clean (110) surface of tungsten, MoCl5 adsorbed on a full inhibitor layer of bis(dimethylamino)dimethylsilane (bound by SiMe2(NMe2)2 → SiC4H12N* + C2H6N*; 1.3 per nm²), less one molecule per cell,, 1.48 nm² cell, gas at 10 Pa by transition-state theory on r²SCAN+rVV10 (remark: not checked against measurements; with estimated vibrations) → lg θeq for molecular adsorption at 400 °C, with no reactions considered 0.0